Computed values

Calculations on a neutral missing Rb atom (v(Rb)) in rubidium magnesium cadmium fluoride (Rb2MgCdF6) (No. 225) (30-site supercell) with DFT (r2SCAN) yield an average nearest-neighbor outward relaxation at the defect site of 0.071 angstrom and a greatest distance moved by any host atom of 0.110 angstrom.

With r²SCAN+rVV10, we obtain for intermetallic Co4NiCu2(11-20) (No. 160) (slab thickness = 3.7 Å) (remark: doubtful) a spin polarisation near the Fermi level of -61.06 %.

With vdW-DF-C09, we obtain for an ultrathin sheet of Hf2TaS3Se3 a workfunction of 5.15 eV.

Calculations on Zn incorporated on the Al sublattice (Zn(Al)) (11-fold site) in intermetallic Pt2Al3 (No. 164) (1 out of 27) with hybrid DFT (HSE06) yield an electronic density of states near the Fermi level (within about 0.4 eV) of 0.169 states/eV per atom.

Calculations on an ultrathin sheet of niobium titanium telluride (NbTi2Te6) (No. 12) (1-layer slab) with PBEsol+DMFT yield a largest long-lived d-shell local moment in the paramagnetic state of 0.296 Bohr magnetons, a largest instantaneous d-shell magnetic moment of 1.772 Bohr magnetons and a quasiparticle mass renormalisation of 1.183.

With hybrid DFT (HSE06), we obtain for intermetallic Fe5Pt2PdNi2(110) (No. 47) (slab thickness = 4.3 Å) (remark: doubtful: it includes the strain energy of another functional's geometry) a surface energy per unit area of 1.77 J/m².

With optPBE-vdW, we obtain for Hf incorporated on the Ti sublattice (Hf(Ti)) in L12 TiAl3 (No. 221) (1 out of 8) a ΔE_sub of 0.11 eV.

Calculations on an ultrathin sheet of copper tin chloride (Cu2SnCl6) (No. 148) (1-layer slab) with PET-OMat-S+D3(BJ) (machine-learned potential) yield a cleaving energy of 0.28 J/m².

Calculations on intermetallic NbFe2In (No. 225) with PET-OMat-S (machine-learned potential) yield a speed of sound (longitudinal, polycrystalline) of 5.758 km/s, a transverse elastic wave velocity in the polycrystal of 3.179 km/s and an elastic-constant Debye temperature T_D of 432.8 K.

With MS-PBEl, we obtain for intermetallic Ba2In7Al (No. 115) an electronic density of states near the Fermi level (within about 0.4 eV) of 0.296 states/eV per atom.

With hybrid DFT (HSE06), we obtain for La6GeSe5(010) (No. 12) (slab thickness = 12.8 Å) a theoretical band gap of 0.00 eV.

With DFT-PBEsol, we obtain for Ca2VIr3 (P63/mmc) an electronic density of states near the Fermi level (within about 0.4 eV) of 0.724 states/eV per atom.

Calculations on a neutral Pt vacancy (site 2 of 5) in Pt5Cu6 (P1) (33-atom cell) with DFT (r2SCAN) yield an electronic density of states near the Fermi level (within about 0.4 eV) of 0.649 states/eV per atom.

Calculations on a (11-20) slab of cesium scandium sulfide (CsScS2) (No. 194) (slab thickness = 3.8 Å) with r²SCAN+rVV10 yield an E_vac − E_VBM of 5.19 eV.

Calculations on Cu incorporated on the Li sublattice (Cu(Li)) in LiNbO3-type LiTaO3 (1 out of 14) with hybrid DFT (HSE06) yield a theoretical largest eigenvalue gap in the neighborhood of the Fermi level of 3.281 eV and a theoretical E_LUMO − E_HOMO of 3.281 eV. In the lab, undoped LiTaO3 (R3c) shows a band gap of 4.7 eV.

With DFT-PBEsol, we obtain for titanium indium antimonide (Ti6InSb2) (No. 189) a cell volume per atom of 18.4 Å^3/atom.

Calculations on the (010) surface of Mg2Y2Cu (Ibam) (13.5 Å film) with hybrid DFT (HSE06) yield a workfunction of 2.92 eV.

Calculations on HgSnS (P3m1) with HSE12 yield a theoretical band gap of 0.46 eV.

Calculations on intermetallic Mg3TiRh4(11-20) (No. 166) (slab thickness = 8.7 Å) with r²SCAN+D3(BJ) yield an electronic density of states near the Fermi level (within about 0.2 eV) of 0.496 states/eV per atom.

Calculations on intermetallic Sr5Au2Ag (No. 69) with DFT-PBEsol yield a unit-cell parameter a of 11.67 angstrom, a unit cell dimension b of 11.69 angstrom and a c lattice constant of 15.40 angstrom.

With hybrid DFT (HSE06), we obtain for a neutral Pd-on-Cu antisite (site 3 of 4) in Sc3PdCu8 (P3m1) (36-atom cell) an electronic density of states near the Fermi level (within about 0.4 eV) of 0.459 states/eV per atom.

Calculations on a neutral missing Ge atom (v(Ge)) in Ti4GeSi (No. 124) (24-site supercell) with DFT (r2SCAN) yield an average nearest-neighbor outward relaxation at the defect site of -0.024 angstrom and a greatest distance moved by any host atom of 0.117 angstrom.

With hybrid DFT (HSE06), we obtain for CdHg3S2Se2 (Amm2) a conduction-band effective mass of 0.04 m0.

With DFT (r2SCAN), we obtain for barium lead rhodium germanide (BaPbRhGe2) (No. 42) a cell volume per atom of 23.8 Å^3/atom.